amorphous SiO2 bearing 4.1 OH groups per square nanometer, Hf atom (in C12H14Hf; bonded to 10 C, and to 2 O of the surface) of the adsorbed product of the step O-H* + O-Hf(MeCp)2(OMe)* → (O)2Hf(MeCp)2* + MeOH (earlier: Hf(MeCp)2Me(OMe) binds at O-H and loses Me as CH4), θ = 0.69 nm⁻² by HSE06 ΔSCF on r2SCAN+rVV10 geometries (remark: not checked against measurements; one small patch, and a learned potential made the glass; the surface is metastable, as it has a lower form; the product may have lower forms; less sure for a transition metal in a compound) -> core-level Hf 4f7/2 binding-energy shift (relative to Hf bonded to O and 11 C in gaseous Hf(MeCp)2Me(OMe)) 1.18 eV